DFT results

crystal & case & functional & remark & nuclear quadrupole coupling constant C_Q of ¹⁷O [MHz] \\
\hline
a-InGaZnO4 (low density, 5.24 g/cc) & O atom (bonded to 2 Ga and 1 Zn; 3.81 Å from the defect) at interstitial H (charge +1; as a hydroxyl; nearest metals Ga at 2.4 Å, Ga at 2.5 Å, Zn at 2.9 Å, Zn at 3.1 Å and Ga at 3.2 Å) & LAK on r2SCAN geometries & such values missed their lab check; a learned potential made the glass & 5.02 \\